Computed values

An O atom (bonded to O, and to 2 Ru of the surface) of intact adsorbed O2 on Ru(0001) with a quarter monolayer of atomic oxygen adsorbed at hcp hollows in a (2×2) arrangement (coverage 0.99 × 10¹⁴ cm⁻²) was studied in PBEsol ΔSCF on r2SCAN+rVV10 geometries (remark: at best metastable, as a reacted form is lower), where its core-level O 1s binding energy (from the Fermi level, calibrated to one measured line) equals 531.45 eV. Within rev-vdW-DF2//r2SCAN+rVV10, CF2 adsorbed on CH3-terminated Si(111), with one CH3 on each top Si atom (coverage 0.87 per nm², reacted: C2H3F2 (with CH3 from the surface, on Si)) (remark: not checked against measurements; other products may be lower) is found to have a reactive adsorption energy from the gas (negative if exothermic) of -2.03 eV.